LAK ΔSCF on r2SCAN geometries predicts that an In atom (neighbours O at 2.08, 2.09, 2.11, 2.19 and 2.26 Å; nearest metal In at 3.16 Å; 2.41 Å from the defect) at interstitial H (charge +1; as a hydroxyl; nearest metals In at 2.4 Å, In at 2.4 Å, In at 2.8 Å, In at 2.9 Å and In at 2.9 Å) in a-InGaO (In:Ga = 3:1) (remark: not checked against measurements; a learned potential made the glass; without the cell's charged background, about 0.2 eV higher per unit of positive charge) has an In 3d core-level shift (CLS) from the mean In binding energy in the pristine film of 0.28 eV.